Calculated properties

Crystal & Space group & System & Functional & Remark & Result \\
\hline
W & Im-3m & ordered alloy with P on 1 of 16 W sites, neutral W15P cell of symmetry Pm-3m, in tension along [100], other stresses relaxed & r²SCAN & not checked against measurements; earlier instabilities weren't tested & ideal strength in tension (first peak of the true stress vs. strain curve) 25.8 GPa; critical engineering strain εc at peak tensile stress 13.9 %; solute-induced relative change in the host's ideal strength in tension -20.1 % \\
the Σ5 (310)[001] symmetric tilt grain boundary in fcc Cu & - & pulled along its normal at 0 K with the lateral lattice held, 40-site bicrystal 3.6 Å across at its narrowest with boundaries 12 Å apart, 520 eV cutoff & GGA-PBEsol & not checked against measurements; usually a few % past an instability & peak normal stress σ_max in an ab initio tensile test 18.5 GPa \\